Computed values

orthorhombic Ru2PSb (Pmn21) by DFT-PBE => density of states within about 0.4 eV of the Fermi energy 0.584 states/eV per atom
trigonal SrZn2Sb2 (11-20) surface (P-3m1), 9.1 Å thin film by DFT-PBE => surface energy per unit area 0.4 J/m2
CdZnS2, (11-20)-oriented slab, ~8 Å thick, indexed on the ordered crystal's axes by WC => electron affinity χ 4.0 eV
K2S (Fm-3m), (111) surface, 8.5 Å film by DFT (LDA) => electron affinity χ 1.5 eV
InAl2Ga3N6 (Cm) by HSE06@PBE => computed band gap 2.9 eV
orthorhombic PdNiSi2 (100) surface (Pmn21), 6.8 Å thin film by SevenNet-l3i5 (machine-learned potential) => surface energy per unit area 1.4 J/m2
AlBNP (P3m1), (11-20) surface, 9.5 Å film by DFT-r2SCAN => electron affinity χ 3.2 eV
monoclinic Nb2W2Se7Te (Cm) by PBE+D3(BJ) => atomic volume 21 Å3/atom